HSE predicts that Cu2Zn3O5 (R3m) has a formation energy from the elements of -0.9 eV atom⁻¹. GGA-PBEsol predicts that cubic perovskite YbCsCl3 (uniaxially strained by +2.4% along [110], zero transverse strain) has an ε_s of 10. LDA gives orthorhombic Hg2BeS3 (Imm2) a calculated direct gap E_g,dir of 0.411 eV. rMGGAC predicts that cubic Cu3Cr (Pm-3m) (remark: not the ground state) has a calculated E_gap of 0.0 eV.